First-principles data

the aqueous cleavage of the Si-N bond of Si(NH2)3-N(SiH3)2 (a cluster model of silicon nitride) by acid hydrolysis with H3O⁺, 3 further explicit waters, etchant at 1 mol/L, associative path | r²SCAN-D4/SMD//B3LYP-D4 (remark: this method missed its lab check) | free energy of the pre-reaction complex with respect to the isolated reactants at 25 °C: -21.4 kJ mol⁻¹ | Gibbs free energy of the first transition state (Si-O bond formation) relative to the separated reactants at 25 °C: -3.6 kJ mol⁻¹ | Gibbs energy change from the separated reactants to the first intermediate (adduct) at 25 °C: -22.6 kJ mol⁻¹ | free energy at 25 °C of the second activated complex (3 hydrogen transfers) relative to the sum of the individual reactant free energies: -10.3 kJ mol⁻¹ | ΔG(IM2) relative to isolated reactants (adduct, T = 25 °C): -79.9 kJ mol⁻¹ | ΔG‡(TS3) relative to separated reactants (Si–O formation + 2 H transfers, 25 °C): -21.4 kJ mol⁻¹
Sc-Cd compound ScCd3 (space group P63/mmc), relaxed using the r2SCAN functional | r²SCAN with spin–orbit coupling | specific Sharvin conductance, (0001) plane: 0.532 ×10¹⁵ S/m² | specific Sharvin conductance, (10-10) plane: 0.495 ×10¹⁵ S/m² | specific Sharvin conductance, (11-20) plane: 0.504 ×10¹⁵ S/m² | specific Sharvin conductance, (10-11) plane: 0.532 ×10¹⁵ S/m²